Cu64La23Ti13 glass by r2SCAN meta-GGA (remark: a learned potential made the glass) => phonon heat capacity Cv(100 K) in the harmonic approximation 0.233 J/(g K), phonon heat capacity Cv(150 K) in the harmonic approximation 0.273 J/(g K), phonon heat capacity Cv(200 K) in the harmonic approximation 0.290 J/(g K), phonon heat capacity Cv(250 K) in the harmonic approximation 0.299 J/(g K), phonon heat capacity Cv(300 K) in the harmonic approximation 0.304 J/(g K), phonon heat capacity Cv(400 K) in the harmonic approximation 0.309 J/(g K)
Ta28.57O71.43 glass, H on the O site by HSE06 hybrid DFT (remark: this method failed its lab check; a learned potential made the glass) => site-to-site standard deviation of the ε(+1/0) transition level relative to the valence band maximum 0.29 eV, site-to-site standard deviation of the ε(0/-1) transition level relative to the valence band maximum 0.45 eV, site-to-site standard deviation of the ε(+1/-1) transition level relative to the valence band maximum 0.21 eV
W80Si20 glass by r2SCAN meta-GGA (remark: a learned potential made the glass) => mass per unit volume 16.251 g/cm3, mean coordination number 12.443, average nearest-neighbor bond length 2.821 Å, ΔEf 0.229 eV per atom
53Ta2O5-47La2O3 glass (mol%) by r²SCAN with HSE06's shift (remark: a learned potential made the glass) => theoretical Eg (Tauc) 5.135 eV, RI at 633 nm 2.075